| crystal | system | method | average bond length for the stretching mode [Å] |
|---|---|---|---|
| α-cristobalite SiO₂(101) slab bearing 4.9 single silanols (≡Si-OH) per square nanometer of surface | band of the Si-O stretch of OH bonded to Si (mixed with the bend of OH bonded to Si; motion of the slab's own bonds; 6 modes per cell) at the reacting site before the step O-SiMe3* + Si2Cl6 → O-Si(SiCl3)Cl2* + SiMe3Cl (earlier: SiMe3(NMe2) binds at O-H and loses NMe2 as HNMe2; SiCl3 = trichlorosilyl), cell covering 1.6 square nanometres | DFT (PBEsol) | 1.641 |